Relaxed structures from a DFT study of a neutral N atom on Si's site in clean Si(001)-2×1, with its top layer of P

They can include metastable forms and reference structures, such as a clean host or a free molecule. Learned potentials proposed many of the starting structures, and made any amorphous part.

A slab (H32NP16Si207, net moment 1 μB), relaxed in r2SCAN+rVV10 with the first 64 atoms held:
256
Lattice="15.3748 0 0 0 15.3748 0 0 0 32.5" pbc="T T F"
H 1.133 1.922 6
H 2.711 1.922 6
H 4.977 1.922 6
H 6.554 1.922 6
H 8.82 1.922 6
H 10.398 1.922 6
H 12.664 1.922 6
H 14.242 1.922 6
H 1.133 5.766 6
H 2.711 5.766 6
H 4.977 5.766 6
H 6.554 5.766 6
H 8.82 5.766 6
H 10.398 5.766 6
H 12.664 5.766 6
H 14.242 5.766 6
H 1.133 9.609 6
H 2.711 9.609 6
H 4.977 9.609 6
H 6.554 9.609 6
H 8.82 9.609 6
H 10.398 9.609 6
H 12.664 9.609 6
H 14.242 9.609 6
H 1.133 13.453 6
H 2.711 13.453 6
H 4.977 13.453 6
H 6.554 13.453 6
H 8.82 13.453 6
H 10.398 13.453 6
H 12.664 13.453 6
H 14.242 13.453 6
Si 0 1.922 6.968
Si 3.844 1.922 6.968
Si 7.687 1.922 6.968
Si 11.531 1.922 6.968
Si 0 5.766 6.968
Si 3.844 5.766 6.968
Si 7.687 5.766 6.968
Si 11.531 5.766 6.968
Si 0 9.609 6.968
Si 3.844 9.609 6.968
Si 7.687 9.609 6.968
Si 11.531 9.609 6.968
Si 0 13.453 6.968
Si 3.844 13.453 6.968
Si 7.687 13.453 6.968
Si 11.531 13.453 6.968
Si 0 0 8.327
Si 3.844 0 8.327
Si 7.687 0 8.327
Si 11.531 0 8.327
Si 0 3.844 8.327
Si 3.844 3.844 8.327
Si 7.687 3.844 8.327
Si 11.531 3.844 8.327
Si 0 7.687 8.327
Si 3.844 7.687 8.327
Si 7.687 7.687 8.327
Si 11.531 7.687 8.327
Si 0 11.531 8.327
Si 3.844 11.531 8.327
Si 7.687 11.531 8.327
Si 11.531 11.531 8.327
Si 1.92 -0.001 9.682
Si 5.765 0 9.691
Si 9.61 -0.001 9.68
Si 13.454 -0.001 9.691
Si 1.921 3.845 9.679
Si 5.766 3.845 9.689
Si 9.61 3.844 9.679
Si 13.453 3.845 9.689
Si 1.921 7.688 9.678
Si 5.765 7.688 9.689
Si 9.61 7.688 9.678
Si 13.453 7.687 9.688
Si 1.921 11.531 9.679
Si 5.765 11.531 9.689
Si 9.61 11.531 9.679
Si 13.453 11.53 9.688
Si 1.92 1.924 11.033
Si 9.611 1.923 11.033
Si 1.92 5.768 11.033
Si 9.611 5.767 11.033
Si 1.92 9.609 11.032
Si 9.611 9.609 11.032
Si 1.916 13.45 11.036
Si 9.612 13.451 11.034
Si 5.765 1.923 11.052
Si 13.455 1.923 11.052
Si 5.765 5.767 11.052
Si 13.454 5.767 11.052
Si 5.765 9.609 11.052
Si 13.453 9.608 11.051
Si 13.456 13.449 11.052
Si 5.764 13.451 11.053
Si 0.011 1.926 12.405
Si 3.83 1.925 12.399
Si 7.7 1.923 12.399
Si 11.523 1.925 12.401
Si 0.01 5.77 12.404
Si 3.83 5.769 12.399
Si 7.7 5.768 12.399
Si 11.522 5.769 12.4
Si 0.01 9.607 12.401
Si 3.83 9.609 12.399
Si 7.7 9.609 12.399
Si 11.522 9.608 12.4
Si 0.007 13.442 12.413
Si 7.7 13.449 12.4
Si 11.526 13.449 12.401
Si 3.827 13.45 12.4
Si 0.015 -0.001 13.757
Si 3.821 0.001 13.752
Si 11.522 -0.001 13.754
Si 3.823 3.849 13.758
Si 7.707 3.847 13.757
Si 11.518 3.849 13.76
Si 0.016 3.851 13.766
Si 0.016 7.692 13.766
Si 3.824 7.69 13.76
Si 7.706 7.689 13.759
Si 11.516 7.689 13.762
Si 0.012 11.514 13.778
Si 3.819 11.528 13.76
Si 7.706 11.527 13.762
Si 11.52 11.527 13.762
Si 7.708 15.373 13.754
Si 13.455 0.006 15.085
Si 5.764 3.85 15.074
Si 13.451 3.856 15.092
Si 5.765 7.692 15.077
Si 13.452 7.693 15.09
Si 5.76 11.527 15.075
Si 13.446 11.51 15.107
Si 1.917 15.371 15.149
Si 5.763 15.372 15.066
Si 9.618 15.37 15.142
Si 9.613 3.85 15.152
Si 1.922 3.852 15.159
Si 1.922 7.691 15.16
Si 9.612 7.691 15.155
Si 1.922 11.515 15.169
Si 9.617 11.528 15.153
Si 5.761 1.92 16.403
Si 13.455 1.933 16.431
Si 5.765 5.772 16.419
Si 13.451 5.781 16.441
Si 5.76 9.611 16.425
Si 5.761 13.451 16.41
Si 13.46 13.451 16.421
Si 1.911 1.921 16.518
Si 9.621 1.918 16.509
Si 1.923 5.776 16.538
Si 9.611 5.772 16.529
Si 9.616 9.61 16.533
Si 13.437 9.588 16.472
Si 1.918 13.447 16.524
Si 9.617 13.452 16.52
Si 1.932 9.594 16.56
Si 3.89 1.907 17.807
Si 7.64 1.912 17.791
Si 11.585 1.936 17.836
Si 15.32 1.937 17.845
Si 3.906 5.772 17.84
Si 7.632 5.776 17.828
Si 15.321 5.777 17.849
Si 7.635 9.63 17.819
Si 3.896 13.433 17.821
Si 7.632 13.453 17.81
Si 11.596 13.453 17.826
Si 15.322 13.459 17.837
Si 11.58 5.786 17.851
Si 3.92 9.58 17.871
Si 11.559 9.58 17.895
Si 15.323 9.6 17.864
Si 7.614 3.826 19.141
Si 7.603 -0.001 19.157
Si 11.623 0.006 19.178
Si 15.291 0.011 19.196
Si 3.899 3.829 19.154
Si 11.612 3.867 19.196
Si 15.296 3.862 19.212
Si 7.604 7.718 19.172
Si 15.304 7.68 19.235
Si 3.937 11.522 19.201
Si 7.611 11.546 19.183
Si 11.62 11.54 19.199
Si 15.308 11.539 19.199
Si 3.905 15.358 19.162
Si 3.971 7.657 19.258
Si 11.546 7.653 19.294
Si 9.61 0.009 20.337
Si 1.93 3.848 20.396
Si 9.599 3.889 20.365
Si 1.949 7.67 20.421
Si 1.935 11.526 20.395
Si 9.613 11.564 20.375
Si 1.919 15.371 20.384
Si 9.505 7.669 20.501
Si 5.755 3.784 20.618
Si 13.45 0.029 20.716
Si 13.444 3.869 20.721
Si 13.442 7.695 20.747
Si 5.783 11.515 20.715
Si 13.468 11.556 20.711
Si 5.747 15.34 20.654
Si 5.861 7.654 20.779
Si 9.585 1.938 21.598
Si 1.913 1.918 21.668
Si 2.031 5.751 21.709
Si 1.963 9.606 21.686
Si 9.602 9.669 21.691
Si 1.929 13.451 21.673
Si 9.614 13.494 21.654
Si 9.292 5.708 21.788
Si 5.727 1.878 22.046
Si 13.431 1.957 22.145
Si 6.097 5.611 22.067
Si 13.491 9.643 22.137
Si 5.77 13.455 22.111
Si 13.463 13.483 22.131
Si 13.414 5.774 22.167
Si 5.836 9.619 22.179
N 7.79 5.253 22.674
Si 7.852 1.929 23.122
Si 0.221 1.931 23.247
Si 3.626 1.908 23.22
Si 11.24 1.996 23.208
Si 3.817 5.725 23.24
Si 0.27 5.757 23.249
Si 3.671 9.61 23.249
Si 11.344 9.735 23.221
Si 0.232 13.458 23.245
Si 3.634 13.455 23.235
Si 11.312 13.538 23.226
Si 7.912 13.555 23.218
Si 11.143 5.834 23.254
Si 0.264 9.608 23.254
Si 7.973 9.804 23.334
P 8.147 4.119 24.046
P 10.418 3.924 24.41
P 0.783 0.003 24.515
P 3.083 -0.001 24.506
P 8.428 0.096 24.479
P 10.725 0.086 24.498
P 0.823 3.839 24.524
P 3.128 3.82 24.508
P 0.849 7.677 24.52
P 3.153 7.671 24.505
P 10.729 7.862 24.466
P 0.8 11.535 24.522
P 3.098 11.537 24.515
P 10.784 11.646 24.518
P 8.488 11.72 24.549
P 8.561 7.951 24.552

A slab (H32NP16Si207, net moment 1 μB), relaxed in r2SCAN+rVV10 with the first 64 atoms held:
256
Lattice="15.3748 0 0 0 15.3748 0 0 0 32.5" pbc="T T F"
H 1.133 1.922 6
H 2.711 1.922 6
H 4.977 1.922 6
H 6.554 1.922 6
H 8.82 1.922 6
H 10.398 1.922 6
H 12.664 1.922 6
H 14.242 1.922 6
H 1.133 5.766 6
H 2.711 5.766 6
H 4.977 5.766 6
H 6.554 5.766 6
H 8.82 5.766 6
H 10.398 5.766 6
H 12.664 5.766 6
H 14.242 5.766 6
H 1.133 9.609 6
H 2.711 9.609 6
H 4.977 9.609 6
H 6.554 9.609 6
H 8.82 9.609 6
H 10.398 9.609 6
H 12.664 9.609 6
H 14.242 9.609 6
H 1.133 13.453 6
H 2.711 13.453 6
H 4.977 13.453 6
H 6.554 13.453 6
H 8.82 13.453 6
H 10.398 13.453 6
H 12.664 13.453 6
H 14.242 13.453 6
Si 0 1.922 6.968
Si 3.844 1.922 6.968
Si 7.687 1.922 6.968
Si 11.531 1.922 6.968
Si 0 5.766 6.968
Si 3.844 5.766 6.968
Si 7.687 5.766 6.968
Si 11.531 5.766 6.968
Si 0 9.609 6.968
Si 3.844 9.609 6.968
Si 7.687 9.609 6.968
Si 11.531 9.609 6.968
Si 0 13.453 6.968
Si 3.844 13.453 6.968
Si 7.687 13.453 6.968
Si 11.531 13.453 6.968
Si 0 0 8.327
Si 3.844 0 8.327
Si 7.687 0 8.327
Si 11.531 0 8.327
Si 0 3.844 8.327
Si 3.844 3.844 8.327
Si 7.687 3.844 8.327
Si 11.531 3.844 8.327
Si 0 7.687 8.327
Si 3.844 7.687 8.327
Si 7.687 7.687 8.327
Si 11.531 7.687 8.327
Si 0 11.531 8.327
Si 3.844 11.531 8.327
Si 7.687 11.531 8.327
Si 11.531 11.531 8.327
Si 1.921 0 9.679
Si 5.765 0 9.689
Si 9.61 0 9.679
Si 13.453 0.002 9.688
Si 1.921 3.843 9.678
Si 5.765 3.843 9.689
Si 9.61 3.843 9.678
Si 13.453 3.844 9.688
Si 1.921 7.686 9.679
Si 5.766 7.687 9.689
Si 9.61 7.687 9.679
Si 13.453 7.686 9.689
Si 1.92 11.532 9.682
Si 5.765 11.532 9.691
Si 9.61 11.532 9.68
Si 13.454 11.532 9.691
Si 1.92 1.922 11.032
Si 9.611 1.922 11.032
Si 1.92 5.763 11.033
Si 9.611 5.764 11.033
Si 1.92 9.607 11.033
Si 9.611 9.608 11.033
Si 1.916 13.456 11.036
Si 9.612 13.455 11.034
Si 5.765 1.922 11.052
Si 13.453 1.923 11.051
Si 5.765 5.764 11.052
Si 13.454 5.764 11.052
Si 5.765 9.608 11.052
Si 13.455 9.608 11.052
Si 5.764 13.455 11.053
Si 13.456 13.457 11.052
Si 0.01 1.924 12.401
Si 3.83 1.922 12.398
Si 7.7 1.922 12.399
Si 11.522 1.923 12.4
Si 0.01 5.761 12.404
Si 3.83 5.762 12.4
Si 7.7 5.763 12.399
Si 11.522 5.762 12.4
Si 0.011 9.605 12.405
Si 3.83 9.606 12.399
Si 7.7 9.608 12.399
Si 11.523 9.607 12.401
Si 0.007 13.464 12.413
Si 3.827 13.456 12.4
Si 7.7 13.457 12.4
Si 11.526 13.457 12.401
Si 0.012 0.017 13.778
Si 3.819 0.003 13.759
Si 7.707 0.004 13.762
Si 11.52 0.004 13.762
Si 0.016 3.839 13.766
Si 3.824 3.841 13.76
Si 7.706 3.842 13.759
Si 11.516 3.842 13.762
Si 0.016 7.68 13.766
Si 3.823 7.683 13.758
Si 7.707 7.684 13.757
Si 11.517 7.683 13.76
Si 0.015 11.532 13.758
Si 3.821 11.531 13.753
Si 7.708 11.533 13.754
Si 11.522 11.532 13.754
Si 5.76 0.004 15.075
Si 13.447 0.021 15.107
Si 5.765 3.839 15.077
Si 13.452 3.838 15.09
Si 5.764 7.681 15.075
Si 13.451 7.675 15.092
Si 1.917 11.535 15.15
Si 5.763 11.534 15.066
Si 9.618 11.535 15.143
Si 13.455 11.526 15.086
Si 1.922 0.017 15.169
Si 9.617 0.003 15.153
Si 1.922 3.84 15.16
Si 9.612 3.84 15.155
Si 1.922 7.679 15.159
Si 9.613 7.681 15.152
Si 5.76 1.92 16.425
Si 5.765 5.759 16.419
Si 13.451 5.75 16.441
Si 5.761 9.611 16.403
Si 13.455 9.598 16.431
Si 5.761 13.455 16.41
Si 13.46 13.455 16.421
Si 9.617 1.921 16.533
Si 13.437 1.943 16.472
Si 1.923 5.755 16.538
Si 9.611 5.759 16.53
Si 1.911 9.61 16.518
Si 9.621 9.613 16.509
Si 1.919 13.459 16.524
Si 9.617 13.454 16.52
Si 1.932 1.937 16.56
Si 7.635 1.901 17.819
Si 3.906 5.759 17.839
Si 7.631 5.755 17.828
Si 15.321 5.754 17.849
Si 3.89 9.624 17.807
Si 7.64 9.62 17.791
Si 11.585 9.595 17.836
Si 15.32 9.594 17.845
Si 15.322 13.447 17.837
Si 3.896 13.473 17.821
Si 7.632 13.453 17.81
Si 11.596 13.453 17.826
Si 15.323 1.932 17.864
Si 3.92 1.95 17.871
Si 11.559 1.951 17.895
Si 11.579 5.745 17.851
Si 7.614 7.705 19.141
Si 3.937 0.009 19.201
Si 7.605 3.813 19.172
Si 15.304 3.852 19.236
Si 3.898 7.702 19.155
Si 11.611 7.664 19.196
Si 15.296 7.669 19.212
Si 3.905 11.548 19.163
Si 7.603 11.532 19.157
Si 11.623 11.526 19.178
Si 15.291 11.52 19.196
Si 7.611 15.36 19.183
Si 11.62 15.366 19.198
Si 15.309 15.367 19.199
Si 3.971 3.874 19.258
Si 11.546 3.878 19.295
Si 9.61 11.523 20.337
Si 1.936 0.005 20.396
Si 1.949 3.861 20.421
Si 9.598 7.643 20.364
Si 1.929 7.683 20.396
Si 1.92 11.535 20.384
Si 9.613 15.342 20.374
Si 9.504 3.862 20.502
Si 5.755 7.748 20.618
Si 5.783 0.016 20.716
Si 13.442 3.837 20.748
Si 13.443 7.662 20.721
Si 13.45 11.502 20.715
Si 5.748 11.566 20.654
Si 13.469 15.35 20.711
Si 5.861 3.878 20.779
Si 9.585 9.593 21.597
Si 1.963 1.926 21.686
Si 9.602 1.861 21.69
Si 2.03 5.78 21.71
Si 1.913 9.613 21.669
Si 9.614 13.412 21.654
Si 1.929 13.454 21.673
Si 9.29 5.823 21.788
Si 5.727 9.653 22.047
Si 13.492 1.888 22.137
Si 6.096 5.92 22.067
Si 13.431 9.574 22.145
Si 13.464 13.422 22.131
Si 5.77 13.452 22.112
Si 5.836 1.913 22.18
Si 13.413 5.757 22.168
N 7.788 6.279 22.674
Si 7.852 9.603 23.121
Si 11.345 1.795 23.22
Si 3.671 1.922 23.249
Si 0.27 5.774 23.249
Si 3.816 5.806 23.241
Si 11.24 9.534 23.208
Si 0.221 9.6 23.247
Si 3.626 9.623 23.221
Si 0.233 13.448 23.245
Si 7.913 13.351 23.218
Si 11.313 13.367 23.225
Si 3.634 13.451 23.235
Si 7.973 1.725 23.335
Si 0.265 1.924 23.255
Si 11.141 5.699 23.253
P 8.145 7.413 24.047
P 10.416 7.607 24.41
P 8.564 3.583 24.544
P 10.731 3.668 24.464
P 0.848 3.854 24.521
P 3.153 3.86 24.506
P 0.823 7.693 24.525
P 3.129 7.711 24.509
P 8.429 11.435 24.479
P 10.726 11.444 24.497
P 0.783 11.528 24.515
P 3.083 11.532 24.506
P 10.786 15.26 24.517
P 0.801 15.371 24.522
P 3.098 15.368 24.515
P 8.49 15.185 24.551

A slab (H32NP16Si207, net moment 1 μB), relaxed in r2SCAN+rVV10 with the first 64 atoms held:
256
Lattice="15.3748 0 0 0 15.3748 0 0 0 32.5" pbc="T T F"
H 1.133 1.922 6
H 2.711 1.922 6
H 4.977 1.922 6
H 6.554 1.922 6
H 8.82 1.922 6
H 10.398 1.922 6
H 12.664 1.922 6
H 14.242 1.922 6
H 1.133 5.766 6
H 2.711 5.766 6
H 4.977 5.766 6
H 6.554 5.766 6
H 8.82 5.766 6
H 10.398 5.766 6
H 12.664 5.766 6
H 14.242 5.766 6
H 1.133 9.609 6
H 2.711 9.609 6
H 4.977 9.609 6
H 6.554 9.609 6
H 8.82 9.609 6
H 10.398 9.609 6
H 12.664 9.609 6
H 14.242 9.609 6
H 1.133 13.453 6
H 2.711 13.453 6
H 4.977 13.453 6
H 6.554 13.453 6
H 8.82 13.453 6
H 10.398 13.453 6
H 12.664 13.453 6
H 14.242 13.453 6
Si 0 1.922 6.968
Si 3.844 1.922 6.968
Si 7.687 1.922 6.968
Si 11.531 1.922 6.968
Si 0 5.766 6.968
Si 3.844 5.766 6.968
Si 7.687 5.766 6.968
Si 11.531 5.766 6.968
Si 0 9.609 6.968
Si 3.844 9.609 6.968
Si 7.687 9.609 6.968
Si 11.531 9.609 6.968
Si 0 13.453 6.968
Si 3.844 13.453 6.968
Si 7.687 13.453 6.968
Si 11.531 13.453 6.968
Si 0 0 8.327
Si 3.844 0 8.327
Si 7.687 0 8.327
Si 11.531 0 8.327
Si 0 3.844 8.327
Si 3.844 3.844 8.327
Si 7.687 3.844 8.327
Si 11.531 3.844 8.327
Si 0 7.687 8.327
Si 3.844 7.687 8.327
Si 7.687 7.687 8.327
Si 11.531 7.687 8.327
Si 0 11.531 8.327
Si 3.844 11.531 8.327
Si 7.687 11.531 8.327
Si 11.531 11.531 8.327
Si 5.767 -0.001 9.69
Si 9.609 -0.001 9.678
Si 1.922 3.843 9.679
Si 5.766 3.843 9.689
Si 9.609 3.843 9.678
Si 13.452 3.842 9.69
Si 1.922 7.688 9.679
Si 5.766 7.688 9.689
Si 9.609 7.688 9.678
Si 13.452 7.689 9.69
Si 1.923 11.533 9.68
Si 5.767 11.532 9.69
Si 9.609 11.532 9.678
Si 13.451 11.535 9.691
Si 1.923 15.373 9.68
Si 13.451 15.371 9.691
Si 1.923 1.92 11.033
Si 9.609 1.921 11.03
Si 1.922 5.766 11.032
Si 9.609 5.766 11.029
Si 1.923 9.611 11.033
Si 9.609 9.61 11.03
Si 1.925 13.453 11.038
Si 9.606 13.453 11.032
Si 5.769 1.921 11.051
Si 13.451 1.918 11.051
Si 5.767 5.766 11.051
Si 13.45 5.766 11.051
Si 5.769 9.61 11.051
Si 13.451 9.613 11.051
Si 5.769 13.453 11.056
Si 13.445 13.453 11.062
Si 0.01 1.917 12.398
Si 3.837 1.92 12.399
Si 7.702 1.921 12.401
Si 11.517 1.919 12.399
Si 0.01 5.766 12.397
Si 3.835 5.766 12.398
Si 7.701 5.766 12.399
Si 11.516 5.766 12.4
Si 0.01 9.614 12.398
Si 3.837 9.611 12.399
Si 7.702 9.61 12.401
Si 11.517 9.612 12.399
Si 0.01 13.453 12.403
Si 3.839 13.453 12.408
Si 7.702 13.453 12.408
Si 11.503 13.453 12.413
Si 3.837 0.003 13.766
Si 7.712 0.003 13.766
Si 11.496 0.005 13.77
Si 0.013 3.84 13.751
Si 3.83 3.842 13.755
Si 7.709 3.843 13.758
Si 11.51 3.84 13.754
Si 0.013 7.691 13.751
Si 3.83 7.689 13.755
Si 7.709 7.688 13.758
Si 11.51 7.691 13.754
Si 0.017 11.533 13.763
Si 3.837 11.529 13.766
Si 7.712 11.528 13.766
Si 11.496 11.526 13.769
Si 0.018 15.373 13.763
Si 5.779 0.005 15.092
Si 1.919 3.838 15.138
Si 5.771 3.844 15.077
Si 13.448 3.841 15.073
Si 1.919 7.693 15.138
Si 5.771 7.687 15.077
Si 13.448 7.69 15.073
Si 5.779 11.526 15.092
Si 13.443 11.535 15.075
Si 13.443 15.37 15.075
Si 9.598 0.016 15.187
Si 9.611 3.841 15.157
Si 9.611 7.69 15.157
Si 1.93 11.533 15.154
Si 9.598 11.515 15.187
Si 1.93 15.372 15.154
Si 5.779 1.933 16.436
Si 13.433 1.916 16.412
Si 5.771 5.766 16.417
Si 13.444 5.766 16.411
Si 5.779 9.598 16.435
Si 13.433 9.615 16.412
Si 5.789 13.453 16.429
Si 13.452 13.453 16.423
Si 1.924 1.922 16.521
Si 1.908 5.766 16.494
Si 9.622 5.766 16.52
Si 1.924 9.609 16.521
Si 1.946 13.453 16.533
Si 9.618 13.453 16.543
Si 9.586 1.949 16.572
Si 9.586 9.582 16.572
Si 3.906 1.921 17.826
Si 15.307 1.905 17.802
Si 3.879 5.766 17.789
Si 7.651 5.766 17.818
Si 11.589 5.766 17.838
Si 15.313 5.766 17.808
Si 3.906 9.611 17.826
Si 15.307 9.626 17.802
Si 3.932 13.453 17.843
Si 15.332 13.453 17.816
Si 11.583 1.931 17.85
Si 7.604 1.979 17.907
Si 7.604 9.552 17.907
Si 11.583 9.6 17.85
Si 7.649 13.453 17.852
Si 11.596 13.453 17.851
Si 15.261 3.825 19.141
Si 15.261 7.706 19.142
Si 3.962 0.009 19.194
Si 7.631 0.015 19.203
Si 11.627 0.006 19.208
Si 3.908 3.858 19.157
Si 11.599 3.854 19.212
Si 3.908 7.673 19.157
Si 11.599 7.677 19.213
Si 3.962 11.522 19.194
Si 7.631 11.516 19.203
Si 11.627 11.525 19.208
Si 15.314 11.537 19.174
Si 15.314 15.369 19.174
Si 7.556 3.942 19.283
Si 7.556 7.589 19.283
Si 1.888 3.816 20.303
Si 1.888 7.715 20.303
Si 9.629 0.015 20.411
Si 9.601 3.869 20.428
Si 9.601 7.662 20.428
Si 1.946 11.541 20.36
Si 9.629 11.516 20.41
Si 1.946 15.365 20.36
Si 13.49 -0.001 20.705
Si 5.808 0.075 20.717
Si 13.467 3.847 20.706
Si 13.467 7.685 20.706
Si 5.808 11.456 20.717
Si 13.49 11.532 20.705
Si 5.635 4.164 20.775
Si 5.635 7.367 20.775
Si 1.827 5.766 21.521
Si 1.969 1.917 21.621
N 5.25 5.766 21.61
Si 1.969 9.614 21.622
Si 9.654 1.941 21.701
Si 9.691 5.766 21.743
Si 9.654 9.591 21.701
Si 1.958 13.453 21.657
Si 9.636 13.453 21.678
Si 13.523 1.922 22.12
Si 5.829 2.086 22.118
Si 13.533 5.766 22.133
Si 5.83 9.446 22.118
Si 13.523 9.609 22.12
Si 5.807 13.453 22.114
Si 13.495 13.453 22.127
Si 3.784 5.766 22.707
Si 0.308 1.936 23.22
Si 3.697 1.915 23.164
Si 11.391 1.917 23.239
Si 0.307 5.766 23.225
Si 0.308 9.596 23.22
Si 3.697 9.616 23.165
Si 11.391 9.614 23.24
Si 0.271 13.453 23.235
Si 3.67 13.453 23.216
Si 7.938 13.453 23.245
Si 11.348 13.453 23.236
Si 7.968 1.977 23.285
Si 11.422 5.765 23.264
Si 7.968 9.555 23.285
Si 8.154 5.765 23.475
P 3.301 3.937 24.242
P 3.301 7.594 24.242
P 1.004 3.87 24.437
P 1.004 7.662 24.437
P 0.843 0.011 24.499
P 3.137 0.013 24.476
P 8.498 0.008 24.514
P 10.797 -0.001 24.505
P 10.928 3.818 24.544
P 10.927 7.713 24.544
P 0.843 11.52 24.499
P 3.137 11.518 24.476
P 8.498 11.523 24.514
P 10.797 11.532 24.505
P 8.643 3.814 24.659
P 8.643 7.717 24.659
